Simulation summary

Calculations on trigonal ordered Sr0.5Ca0.5NiP (P-3m1) with r2SCAN meta-GGA yield a density of electronic states at εF of 0.66 per eV per atom. Calculations on triclinic ZnIBr2 (P1) with r2SCAN+rVV10 yield a me* (DOS) of 6.5 m₀, an effective density of states in the conduction band at 300 K of 4.1e+20 cm^-3, an energy separation to the next conduction band of 1.94 eV, a hole mass of 2.5 m₀, a m*_DOS,h of 4.4 m₀ and an effective density of states at the valence band edge at 300 K of 2.3e+20 cm^-3. Calculations on Sr5Bi3O12 (P-1) with r2SCAN meta-GGA yield a ΔEf of -2.15 eV atom⁻¹. With r2SCAN meta-GGA, we obtain for orthorhombic AgSr4 (Fdd2) a mean Bader effective charge QB of Sr of 0.62 e and a mean Bader effective charge QB of Ag of -2.50 e.